C11H10CrO3 (P21/m) by r²SCAN+rVV10 shifted to the HSE06 gap → refractive index at long wavelengths 1.87, electronic permittivity 3.51, refractive index at 589 nm 1.94, birefringence at long wavelengths 0.058, birefringence at 589 nm 0.095, Abbe number 18
C30H34N8O8 (P-1) by r²SCAN+rVV10 shifted to the HSE06 gap → refractive index at long wavelengths 1.80, electronic permittivity 3.23, refractive index at 589 nm 1.88, birefringence at long wavelengths 0.524, birefringence at 589 nm 0.665, Abbe number 11
C6H8Be2F6N4 (No. 15) by r²SCAN+rVV10 shifted to the HSE06 gap → refractive index at long wavelengths 1.64, electronic permittivity 2.68, refractive index at 589 nm 1.66, birefringence at long wavelengths 0.075, birefringence at 589 nm 0.078, Abbe number 33
K3IrO5 (No. 152) by r²SCAN shifted to the HSE06 gap → refractive index at long wavelengths 1.99, electronic permittivity 3.97, refractive index at 589 nm 2.21, birefringence at long wavelengths 0.042, birefringence at 589 nm 0.113, onset of direct absorption at 1 per μm 2.29 eV
TlCaFe2Br8 (No. 1) by r²SCAN+U+rVV10 shifted to the HSE06 gap → refractive index at long wavelengths 1.93, electronic permittivity 3.74, refractive index at 589 nm 2.05, birefringence at long wavelengths 0.040, birefringence at 589 nm 0.081, onset of direct absorption at 1 per μm 2.40 eV
La2GeTe (No. 160) by r²SCAN+rVV10 shifted to the HSE06 gap → refractive index at long wavelengths 4.73, electronic permittivity 22.4, refractive index at 589 nm 3.47, birefringence at long wavelengths 0.691, birefringence at 589 nm 0.166, onset of direct absorption at 1 per μm 0.26 eV
BaAg6O4 (No. 52) by r²SCAN shifted to the HSE06 gap → refractive index at long wavelengths 2.44, electronic permittivity 5.94, refractive index at 589 nm 2.66, birefringence at long wavelengths 0.014, birefringence at 589 nm 0.028, onset of direct absorption at 1 per μm 2.43 eV
eakerite (Ca2Al2SnSi6O18(OH)2·2H2O) by r²SCAN shifted to the HSE06 gap → refractive index at long wavelengths 1.57, electronic permittivity 2.46, refractive index at 589 nm 1.58, birefringence at long wavelengths 0.026, birefringence at 589 nm 0.026, Abbe number 77